Simulation summary

With r²SCAN with HSE06's edges, we obtain for ZrSi2O6 in #15 (partner: Ru(0001), face: (1 1 -1)) a Schottky barrier for electrons against Ru(0001) by r2SCAN with HSE06's edges of 2.13 eV and a Schottky barrier for holes against Ru(0001) by r2SCAN with HSE06's edges of 4.65 eV.